Computed values

| compound | case | method | remark | ¹⁷O NMR quadrupolar coupling parameter C_Q [MHz] | quadrupolar asymmetry parameter ηQ |
|---|---|---|---|---|---|
| InGaZnO4 with an amorphous structure | O atom (bonded to 1 In, 1 Ga and 2 Zn; 3.33 Å from the defect) at an O vacancy holding one H (charge -1; as H on metal; the missing O was bonded to 2 In, 1 Ga and 1 Zn; nearest metals In at 2.1 Å, Ga at 2.1 Å, Zn at 2.2 Å, In at 2.3 Å and Zn at 3.3 Å) | r²SCAN | such values missed their lab check; a learned potential made the glass; it may ionize in a larger cell; metals trap two of the electrons, and in HSE06 such forms are almost never as stable as charge +1 | 2.27 | 0.76 |